Computed values

orthorhombic CsPrCdTe<sub>3</sub> (Cmcm, #63) by r2SCAN+rVV10 (remark: 4f levels left out) → calculated minimum direct band gap 1.84 eV, calculated band gap including spin-orbit coupling 1.52 eV, calculated minimum direct band gap with spin-orbit coupling 1.60 eV
RbKCl2F8 (I-4) by HSE06 → calculated minimum direct band gap 5.48 eV, calculated band gap including spin-orbit coupling 5.35 eV